Simulation summary

formula & space group & system & method & remark & result \\
\hline
MgCd2S2Te & P3m1 & (11-20) surface, 4.2 Å film & r²SCAN & - & electron affinity 3.31 eV \\
TaCo$_{3}$ intermetallic & P6$_{3}$/mmc, hexagonal & (0001) slab, 8.2 Å film & r²SCAN & - & work function 4.82 eV \\
potassium silver vanadium chloride (K$_{2}$AgVCl$_{6}$) & P$\bar{3}$m1, trigonal & neutral vacancy on the Cl sublattice, 30-atom cell & r²SCAN & - & net spin moment of the cell 7 μB \\
RhGa$_{3}$ intermetallic & P4$_{2}$/mnm, tetragonal & (100) slab, 12.9 Å film & PBEsol & - & work function 4.49 eV \\
thallium indium titanium fluoride (TlInTiF$_{6}$) & Cm, monoclinic & neutral vacancy on the F sublattice (site 1 of 4), 36-atom cell, from the pure elements & HSE06 & doubtful: it includes the strain energy of another functional's geometry & formation energy 4.67 eV \\
Ti2GaC MAX phase & P63/mmc & F substituting for C, 1 in 8 & HSE06 & doubtful & substitution energy -0.53 eV \\
MnCo$_{2}$ intermetallic & Cmcm, orthorhombic & - & MEAM (force field) & - & lowest optical phonon at the zone centre (negative if imaginary) 115.1 cm⁻¹ \\
(110)-oriented B2 potassium fluoride surface & - & 13.5 Å film & LAK & doubtful: it includes the strain energy of another functional's geometry & surface energy 0.45 J/m² \\
Sc3In3AlN7 & R3m & neutral Al-on-Sc antisite (site 3 of 3), 42-atom cell, from the pure elements & HSE06 & doubtful: it includes the strain energy of another functional's geometry & formation energy 2.20 eV \\
WReS3Se & - & sheet & r²SCAN+SOC & - & theoretical band gap 0.00 eV \\
(100)-oriented alpha-sodium monouranate surface & - & 14.2 Å film & HISS+SOC & doubtful: the k-points may have missed a band edge, or a crossing of bands & electron affinity 2.96 eV \\
Hf$_{4}$Ti$_{3}$CN$_{6}$ & R3m, rhombohedral & S at the N position (site 2 of 6), 5.56% S & r²SCAN & - & density of states within about 0.4 eV of the Fermi level 0.345 states/eV per atom \\
NbNi$_{2}$ intermetallic & Fd$\bar{3}$m, cubic & - & r²SCAN & - & density of states within about 0.4 eV of the Fermi level 1.386 states/eV per atom \\
K$_{2}$Pb$_{2}$Ge$_{2}$O$_{7}$ & P$\bar{3}$, trigonal & Cs at the K position, 1 in 6 & DD-RSH-CAM+SOC & - & theoretical widest gap near the Fermi level 5.264 eV; theoretical gap between filled and empty levels 5.264 eV \\
cesium palladium telluride (Cs$_{2}$PdTe$_{2}$) & Pbam, orthorhombic & Au at the Pd position, 1 in 8 & r²SCAN & - & substitution energy 0.85 eV \\
BaSb$_{2}$B$_{2}$O$_{7}$ & R32, rhombohedral & Al at the B position, 1 in 6 & DSH & - & theoretical widest gap near the Fermi level 4.650 eV; theoretical gap between filled and empty levels 4.650 eV \\
LaCoNiP2 & I-4m2 & - & HSE12 & - & magnetic moment 0.42 μB per atom \\
CoPd$_{4}$ intermetallic & C2/m, monoclinic & - & r²SCAN & - & lattice constant a 4.717 Å; lattice constant b 2.724 Å; lattice constant c 11.20 Å; density 11.30 g/cm³; mean distance to the nearest neighbour 2.645 Å; mean distance from Co to its 12 nearest neighbours 2.658 Å \\
Mn$_{3}$Sn$_{2}$ intermetallic & - & slab cut parallel to the (10$\bar{1}$1) plane, about 9 Å thick, with Pb for the outermost Sn & r²SCAN & doubtful: the result may owe much to the strain of another method's geometry & density of states within about 0.2 eV of the Fermi level 0.798 states/eV per atom; spin polarisation near the Fermi level -15.77 %; largest spin moment on one atom 3.034 μB \\
yttrium cobalt germanide (YCo$_{2}$Ge$_{2}$) & I4/mmm, tetragonal & (100) slab, 7.8 Å film & HSE06 & - & work function 4.32 eV \\
AgCuNiSn & P21/m & (010) surface, 6.5 Å film & LDA & doubtful: it includes the strain energy of another functional's geometry & surface energy 1.49 J/m² \\
AuCu$_{6}$Sn$_{5}$ intermetallic & P$\bar{6}$m2, hexagonal & neutral interstitial Cu, 36-atom cell, from the pure elements & OFR2 & doubtful: it includes the strain energy of another functional's geometry & formation energy -0.78 eV \\
Ta$_{3}$WMo$_{2}$ intermetallic & P4/mmm, tetragonal & (101) slab, 9.1 Å film & r²SCAN+SOC & - & surface energy 3.37 J/m² \\
La2ZnPtO6 & R-3 & (11-20) surface, 8.5 Å film & WC & - & ionization energy 5.26 eV \\